First-principles data

Al₂AsGa₂N₂P [#1] (2:2 superlattice) was studied in DFT-PBEsol, where its density equals 4.313 g/cm³, its mean distance to the nearest neighbour equals 2.052 Å, its lattice constant a equals 5.903 Å, its lattice constant b equals 6.093 Å, its lattice constant c equals 7.008 Å and its mean distance from Ga to its nearest neighbour equals 2.041 Å. Within DFT-PBEsol, ZrWN2 [P-6m2] (4 + 4 superlattice) is found to have a density of 11.45 g/cm³, a mean distance to the nearest neighbour of 2.220 Å, a lattice constant a of 2.965 Å, a lattice constant c of 23.08 Å, a mean distance from W to its 6 nearest neighbours of 2.202 Å and a mean distance from Zr to its 6 nearest neighbours of 2.277 Å.